Formula & Space group & Case & Method & Result \\
\hline
cubic Ni4 Pd1 Sc1 & F$\bar{4}$3m & [110] axis strained uniaxially by +1.5% & SevenNet-0 (machine-learned potential) & energy relative to the unstrained cell 1.195 meV/atom; uniaxial stress, positive in tension 1.966 GPa \\
tetragonal La4 O4 Pb3 Zr1 & I4mm & - & HSE06 & computed band gap 0.00 eV \\